{"compound": "Cs4Mg3CdF12", "space_group": "R-3m", "method": "r²SCAN", "effective mass of conduction electrons within the a–b plane [m_e]": 0.69, "me* along c [m_e]": 1.2}
{"compound": "Li2Sc2NiPdPb2", "space_group": "P-4m2", "method": "r²SCAN", "effective mass of conduction electrons within the a–b plane [m_e]": 1.5, "me* along c [m_e]": 0.69}
{"compound": "GaNbO4", "space_group": "I4_1md", "method": "r²SCAN", "effective mass of conduction electrons within the a–b plane [m_e]": 1.9, "me* along c [m_e]": 0.68}
{"compound": "Y3InO6", "space_group": "Cmc2_1", "method": "r²SCAN", "me* along c [m_e]": 0.41, "electron effective mass along b [m_e]": 0.55, "effective mass of electrons along the crystallographic a axis [m_e]": 0.59}
{"compound": "CsAgThS3", "space_group": "Cmcm", "method": "r2SCAN+rVV10", "effective mass of electrons along the crystallographic a axis [m_e]": 0.74, "electron effective mass along b [m_e]": 2.0, "me* along c [m_e]": 3.1}
{"compound": "Cs2FeSnBr6", "space_group": "Immm", "method": "r2SCAN+U+rVV10", "effective mass of electrons along the crystallographic a axis [m_e]": 1.0, "me* along c [m_e]": 1.2, "electron effective mass along b [m_e]": 1.3}
{"compound": "MgMnSe2", "space_group": "R3m", "method": "r2SCAN+rVV10", "effective mass of conduction electrons within the a–b plane [m_e]": 1.8, "me* along c [m_e]": 2.9}
{"compound": "KNa2CrBr6", "space_group": "R3", "method": "r2SCAN+U+rVV10", "effective mass of conduction electrons within the a–b plane [m_e]": 12, "me* along c [m_e]": 12}